Simulation summary

* Ga dangling bond (backed by three N) with added H near the interface of SiO2 on GaN(1-100), GaN side of interface 1, d = 0.6 Å: HISS (remark: one site in one model; a lower structure may be missing; not checked against measurements) binding energy Eb referenced to an isolated H atom, positive for a bound state, with the defect charge unchanged at 0 3.43 eV, E_bind(H) (isolated-atom reference, exothermic positive, EF = E_CBM of GaN) 3.43 eV